Simulation summary

DFT (r2SCAN) run on amorphous In-Ga-Zn oxide (In:Ga:Zn = 5:1:6), O atom (bonded to 2 In and 2 Zn; 3.24 Å from the defect) at interstitial H (charge -1; as H on metal; nearest metals Zn at 1.6 Å, In at 2.0 Å, Zn at 2.4 Å, Zn at 2.6 Å and Zn at 3.2 Å) (remark: not checked against measurements; a learned potential made the glass; usually not the lowest form at this charge; includes a lasting rearrangement of the glass; without the cell's charged background, about 0.2 eV higher per unit of positive charge; with the core hole its sign may differ) finished: ΔE_B(O 1s, initial state) with respect to the pristine-film O average = 0.27 eV, initial-state oxygen 1s core-electron binding energy minus that of the same atom without the defect = 0.11 eV
DFT (r2SCAN) run on non-crystalline In–Ga–Zn oxide with [In]:[Ga]:[Zn] = 1:3:6, Ga atom (bonded to 4 O at 1.82 to 1.87 Å), defect-free quenched configuration #6 (remark: such values missed their lab check; a learned potential made the glass) finished: nuclear quadrupole coupling constant C_Q of ⁷¹Ga = 10.3 MHz, EFG asymmetry parameter η = 0.38
rev-vdW-DF2 run on adsorbate-free Pt(111) surface, ordered monolayer of the alkyne C8H6 (R-C≡CH → RCC* + ½ H2, R = phenyl), 2-molecule cell, 5 molecules/nm² (remark: this kind of calculation missed its lab check; includes a rearrangement of the surface) finished: height of the monolayer's topmost atom above that of the uncoated surface, excluding hydrogen atoms = 6.2 Å
hybrid DFT (HSE06) run on alpha-Al2O3, substitutional C on the O site, N↑ − N↓ equivalent to 0 μB at q = +4 and 1 μB at q = +3 (remark: it has rearranged away from the named sites; the same atoms are lower as another defect; an unsure charge correction) finished: offset ΔQ of the potential energy curve minima for charge states +4 and +3 = 1.91 amu^½ Å, largest atom displacement on changing charge state, +4/+3 = 0.27 Å
harmonic transition-state theory on rev-vdW-DF2 run on reaction Rh(acac)(cod)* → Rh(CH3C(O)CHC(CH2)O)(cod)* + H* on Rh(111) precovered with 15.9 Zn per nm², 1.57 nm² cell, acac: acetylacetonate, cod: 1,5-cyclooctadiene (remark: this method missed its lab check on clean surfaces' barriers; may be too fast, as any rise to the separated fragments isn't counted) finished: log₁₀ of the forward rate constant k_f (s⁻¹) at 200 °C = -0.7, log₁₀ of the forward rate constant k_f (s⁻¹) at 300 °C = 1.6, log₁₀ of the forward rate constant k_f (s⁻¹) at 400 °C = 3.1, log10 of the reaction probability per gas-surface collision at 300 °C = -9.6
B3LYP-D4/C-PCM with no outer waters run on [La(C6H5O2)(H2O)8]²⁺(aq), tricapped trigonal prismatic, singlet, ligand bound by 1 phenolic O, protonated at phenolic O; ligand, in any protonation state: catecholate finished: highest harmonic frequency = 3842 cm-1
r2SCAN ΔSCF on HSE06 geometries run on amorphous HfO2 on amorphous SiO2, O atom (bonded to 1 Si at 1.61 Å and 1 Hf at 1.99 Å with an angle of 133°; 3.3 Å from the defect's centre; 0.7 Å into the amorphous SiO2 from the interface) at interstitial H (charge -1; 2.3 Å into the amorphous SiO2 from the interface) in a stack (remark: atoms' shifts narrowly missed their lab check; one small model of the interface; includes this model's interface dipole) finished: oxygen 1s binding energy minus its average over the interior of the amorphous HfO2 lacking the defect = -0.32 eV
DLPNO-CCSD(T)/CBS//B3LYP-D4 plus ωB97M-V/SMD solvation run on the aqueous cleavage of the Si-Si bond of SiF3-SiH2PH2 (a cluster model of phosphorus-doped silicon) by water, 3 further explicit waters, in pure water, associative path (remark: this method missed its lab check) finished: largest free energy barrier at 25 °C measured from the reactants or any preceding minimum = 100.6 kJ mol⁻¹, log10 of the per-bond transition state theory rate in s⁻¹ at 25 °C in pure H2O = -4.8
DFT (PBEsol) run on Ni (Fm-3m), freestanding nanowire (growth direction [100], diameter 0.59 nm), 9 atoms per unit cell, T = 300 K, transport along the wire axis (remark: not checked against measurements; very sensitive to the Fermi level) finished: ballistic conductance for a Fermi level shift of -0.2 eV = 3.82 G₀, ballistic conductance for a Fermi level shift of -0.1 eV = 3.56 G₀, ballistic conductance for a Fermi level shift of +0.1 eV = 6.37 G₀, ballistic conductance for a Fermi level shift of +0.2 eV = 5.43 G₀
LAK on r2SCAN geometries run on non-crystalline In–Ga–Zn oxide with [In]:[Ga]:[Zn] = 4:1:1, In atom (with a share of the trapped electrons; neighbours O at 2.13, 2.15 and 2.23 Å; nearest metal In at 2.89 Å; 2.62 Å from the defect) at interstitial H (charge -1; as a hydroxyl; nearest metals In at 2.6 Å, In at 2.7 Å, In at 2.7 Å, In at 2.7 Å and In at 2.7 Å) (remark: such values missed their lab check, which had only other elements; a learned potential made the glass; the structure isn't a minimum in HSE06; it may ionize in a larger cell; metals trap two of the electrons, and in HSE06 such forms are almost never as stable as charge +1) finished: quadrupole coupling constant C_Q of ¹¹⁵In = -201 MHz, EFG asymmetry parameter η = 0.68
LAK on r2SCAN geometries run on tungsten-doped Ga2O3 in the α (R-3c) phase (W on 6.25% of Ga sites, 2.6×10²¹ W atoms per cm³), neutral dopants arranged periodically, fixed undoped r2SCAN cell, without spin-orbit interaction (remark: not checked against measurements) finished: calculated mean position of the majority-spin W d level in the band gap with respect to the valence band top = 3.58 eV, calculated onset of the majority-spin W d-derived gap states above the VBM = 3.51 eV, calculated E_top of the majority-spin W d gap level − E_VBM = 3.70 eV, filling of the majority-spin W d level in the gap = 100 %, localisation on the W atom of the majority-spin in-gap W d band = 78 %
r2SCAN on r2SCAN+rVV10 geometries run on amorphous phase of HfO2, one triplet O2 molecule, at one cell's bottleneck, in a ring of 4 Hf and 4 O atoms, centred 1.64 Å from the nearest atom of the undisturbed glass, closest contact O to O 2.11 Å (remark: not checked against measurements; a learned potential made the glass; bonds of the glass change; the search can miss sites where the gas takes an electron or reacts; for the intact gas, which may also react with the glass; the gas is partly an ion, which semilocal DFT favours; some of the gas's spin passes to the glass; a lower path may be missing) finished: E_TS − E_gas for permeation (TS: highest point of the easiest path through the glass, gas: free-gas reference state) = 3.34 eV, diffusion activation energy E_D (maximum along the most favourable pathway through the glass, measured from the most stable site) = 2.10 eV